First-principles data

At the LDA level, WVSn₂S₈ in C2/m (ε_[010] = +0.75%, uniaxial) shows a theoretical band gap of 0.0 eV.
At the PET-MAD-S 1.6 (machine-learned potential) level, CsCl-type LaAg shows a longitudinal speed of sound in a polycrystal of 2.885 km/s, a transverse speed of sound in a polycrystal of 1.054 km/s and an elastic Debye temperature of 118.2 K. As measured, it has a Debye temperature of 125 K (cubic, calorimetric).